Calculations on Fe5Co3Pt2 (P4/mmm, #123) with r2SCAN meta-GGA yield an average DOS within approximately ±0.2 eV of the Fermi level of 0.483 states/eV per atom, a degree of spin polarisation around EF of -47.19 % and a maximum site-projected spin moment of 3.248 μB.
Calculations on Zr2Ti3N5 (R-3m, #166) (biaxial ε∥ = +0.5%, (0001) plane) with AM05 yield an average DOS within approximately ±0.2 eV of the Fermi level of 0.387 states/eV per atom, a total energy per atom referenced to zero strain of 0.802 meV per atom and an average of the two in-plane principal stresses (tension taken as positive) of 2.393 GPa.
Calculations on TiTaCN (P4/mmm) with LAK yield an average DOS within approximately ±0.2 eV of the Fermi level of 0.338 states/eV per atom and an average electron speed at the Fermi level of 8.248 10⁵ m/s.
With DFT (PBE), we obtain for GeSi4C5 (Cm, #8) (biaxial ε∥ = +3%, (100) plane) an average DOS within approximately ±0.2 eV of the Fermi level of 0.085 states/eV per atom.